Calculated properties

B3LYP-D4/C-PCM with no outer waters gives the monocation [Co(C2H4NO2)(OH)(H2O)3]⁺ in water solution (octahedral, singlet, ligand bound by 1 amine N and 1 carboxyl O; ligand, in any protonation state: glycinate) a bond length from Co to the ligand's carboxyl O of 1.876 Å, a bond length from Co to the ligand's amine N of 1.916 Å, a bond length from Co to hydroxide of 1.844 Å, a shortest bond length from Co to water of 1.965 Å and a longest bond length from Co to water of 1.995 Å.

r2SCAN on r2SCAN+rVV10 geometries gives a surface Pd atom (bonded to 9 Pd, and to Ti of the adsorbate; level with the adsorbate-free surface's top heavy atom; one of 3 alike) beside the adsorbed product of the step TiCl4 → TiCl3* + Cl* on clean Pd(111) (areal coverage of 0.95 per square nanometer) (remark: the product may have lower forms) a Bader charge of Pd (ground state) of -0.13 e and a Bader charge of Pd (with the core hole, counting its charge) of 0.09 e.

DFT-r2SCAN predicts that a free-standing 0.23 nm thick (112) film of Al3Hf (I4/mmm) (D022 structure, 1 atomic layer) (remark: the relaxation wasn't fully converged; magnetic here, unlike the bulk, perhaps spuriously; functionals differ widely on its moments) has a largest atomic magnetic moment of 0.22 μB, a lowest atomic magnetic moment (negative if opposed to the largest) of 0.02 μB and a net sum of the atomic magnetic moments (per 4-atom cell) of 0.28 μB.

HSE06 on r2SCAN geometries gives an O atom (bonded to 2 In and 1 Zn; 3.31 Å from the defect) at interstitial H (charge +1; as a hydroxyl; nearest metals In at 2.5 Å, In at 2.5 Å, In at 2.7 Å, Zn at 3.0 Å and In at 3.3 Å) in non-crystalline In–Ga–Zn oxide with [In]:[Ga]:[Zn] = 2:1:2 (remark: such values missed their lab check; a learned potential made the glass; the sign means little, as η is near 1) a quadrupole coupling C_Q of ¹⁷O of -5.17 MHz.

DFT-HSE06 predicts that Ge on the Zr site complexed with Si on the Zr site in monoclinic ZrO2 (ground-state structure at each charge state q) (remark: not checked against measurements) has a change in formation energy at a hydrostatic volume change of -1.5% (charge -2, Fermi level at the valence band top) of 271 meV, a change in formation energy at a hydrostatic volume change of +1.5% (charge -2, Fermi level at the valence band top) of -227 meV, a change in formation energy at -2% biaxial strain in the (001) plane (charge -2, Fermi level at the valence band top) of 105 meV, a change in formation energy at +2% biaxial strain in the (001) plane (charge -2, Fermi level at the valence band top) of -265 meV, a change in formation energy at -1% strain under uniaxial stress along [100] (charge -2, Fermi level at the valence band top) of 126 meV and a change in formation energy at +1% strain under uniaxial stress along [100] (charge -2, Fermi level at the valence band top) of -122 meV.

ωB97X-D3(BJ) predicts that gaseous CoCp(CO)(OH2) (name: aqua(carbonyl)(cyclopentadienyl)cobalt) (remark: a ground state's spin is unsure) has a shortest Co-C distance (center to ligand) of 1.813 Å, a longest Co-C distance (center to ligand) of 2.265 Å, a Co-O distance (center to ligand) of 2.251 Å, a C-Co-Cp angle of 131 degrees, a C-Co-O angle of 102 degrees and a Cp-Co-O angle of 125 degrees.

r2SCAN+rVV10 predicts that the reaction O-AlMe(OiPr)* + H2 → O-AlH(OiPr)* + CH4 (co-reactant's ligand exchange; following O-H* + AlMe2(OiPr) → O-AlMe(OiPr)* + CH4; the grafted Al is bonded to one O and one OH of the surface) on hydroxylated α-cristobalite SiO2(101) (single silanols, 4.9 OH/nm²) (periodic cell with a 1.63 nm² cross section) (remark: this method missed its lab check on barriers) has an activation barrier (from the adsorbed state) of 1.86 eV, a transition-state energy (relative to the separated reactants) of 1.79 eV, a reverse barrier (from the adsorbed products) of 2.15 eV and an overall barrier (largest rise from any state to a later one, desorption included) of 1.86 eV.

ωB97M-V/C-PCM//B3LYP-D4 with no outer waters gives the aqueous equilibrium [NbO(C6H5O2)(OH)2(H2O)] + C6H6O2 ⇌ [Nb(C6H4O2)(C6H5O2)(OH)2(H2O)] + H2O (ligand, in any protonation state: catecholate) (remark: not checked against measurements, and ωB97M-V/SMD's mean absolute error on binding constants is 9.3 log units) a log10 of the equilibrium constant at 25 °C of 2.3.

r2SCAN on HSE06 geometries predicts that Rh on the Si site in beta-Si3N4 (charge -2, spin 3/2, about Cs symmetry, nucleus: N with 3 Si at 1.71 to 1.74 Å, 4.53 Å from the atom with the most spin) (remark: in a test radical the isotropic part was over 25% off the all-electron value) has an isotropic ¹⁴N hyperfine coupling a of 1.55 MHz and an axial ¹⁴N hyperfine coupling b (A∥ = a + 2b) of 0.27 MHz.

HSE06-D3(BJ)//r2SCAN+rVV10 predicts that a neutral Sb atom on N's site in H-covered AlN(000-1) (H on three top atoms in four, 1.00 nm² cell) (remark: r2SCAN+rVV10 missed its lab check; includes a rearrangement of the surface) has a segregation energy from the fifth atomic layer to the top atomic layer (a covered site) (negative if favourable) of -3.59 eV, a segregation energy from the fifth atomic layer to the top atomic layer (a threefold site) (negative if favourable) of -5.20 eV and a segregation energy from the fifth atomic layer to the third atomic layer (negative if favourable) of -0.21 eV.

G0W0@ωB97X-D3(BJ)//ωB97X-D3(BJ) gives gaseous ZnEt2(py) (name: diethyl(pyridine)zinc) (remark: not checked against measurements) a binding energy of occupied level 20 (counted from the highest, with levels of like energy grouped) of 16.7 eV, a binding energy of occupied level 21 (counted from the highest, with levels of like energy grouped) of 16.8 eV, a binding energy of occupied level 22 (counted from the highest, with levels of like energy grouped) of 18.3 eV, a binding energy of occupied level 23 (counted from the highest, with levels of like energy grouped) of 19.1 eV, a binding energy of occupied level 24 (counted from the highest, with levels of like energy grouped) of 19.2 eV and a binding energy of occupied level 25 (counted from the highest, with levels of like energy grouped) of 21.1 eV.

RPBE predicts that orthorhombic PdSi (Pnma) (MnP-type cell with c > a > b, [100] shear loading on (010), otherwise stress-free) (remark: the same calculation in r2SCAN missed its lab check) has an ideal shear strength (first peak of the true stress) of 7.78 GPa.

LAK on r2SCAN geometries gives an O atom (bonded to 2 In and 1 Ga; 3.64 Å from the defect) at interstitial H (charge +1; as a hydroxyl; nearest metals In at 2.5 Å, Ga at 2.6 Å, In at 2.6 Å, Ga at 2.8 Å and In at 2.8 Å) in a-InGaO (In:Ga = 2:1) (remark: such values missed their lab check; a learned potential made the glass) a quadrupole coupling C_Q of ¹⁷O of 4.93 MHz.

harmonic transition-state theory on r2SCAN+rVV10//rev-vdW-DF2 predicts that the reaction CH3CCH2N(CH3)CH3* → N(CH3)2* + CH3CCH2* on Al-terminated NiAl(100) (remark: the same calculation in rev-vdW-DF2 missed its lab check on barriers) has a log10 of the forward rate constant in s⁻¹ (200 °C) of 7.6, a log10 of the forward rate constant in s⁻¹ (300 °C) of 9.0, a log10 of the forward rate constant in s⁻¹ (400 °C) of 10.0 and a log10 of the backward rate constant in s⁻¹ (300 °C, per site at unit coverages) of 0.2.

HSE06 on r2SCAN+rVV10 geometries gives zirconium-doped, cation-deficient Zn0.67Mg0.33O, hexagonal BN-like polymorph with planarity enforced, 4.17% dopant and 4.17% compensating vacancies on cation sites (fully relaxed, single Zn28Mg16Zr2O48 SQS) (remark: not checked against measurements) an energy relative to the wurtzite phase of 30.0 meV per formula unit.

RPBE//r2SCAN+rVV10 predicts that the etch step *AlCl2 + HCl(g) → *AlCl2-Cl + H (on 1 Cl) (HCl splitting its H-Cl bond; once the site has reacted with 2 HCl) on clean (1-102) face of α-phase Al2O3 (periodic slab with a lateral area of 1.22 nm²) (remark: not checked against measurements; a lower path may exist) has an activation barrier (from the adsorbed state) of 0.64 eV and a transition-state energy (relative to the separated reactants) of 0.45 eV.